Calculated properties

When LuV(BO3)2 [R-3] (temperature: 300, grain: 50, mass of: Lu, mass: 88.9) is calculated with Boltzmann equation in PET-OMat, on a structure that the potential relaxed and DFT didn't, with Lu's mass set to 88.9 (remark: without scattering by spins), the κph,b (300 K, BTE with an ML potential, modified mass for one atomic species) is 10.89 W/m·K, the MLIP-based κph parallel to c at 300 K from the Peierls–Boltzmann equation, with one element assigned a different atomic mass is 10.17 W/m·K and the mean LTC at 300 K and 50 nm grain size from BTE calculations with a machine-learned force field after changing the mass of one element is 5.98 W/m·K.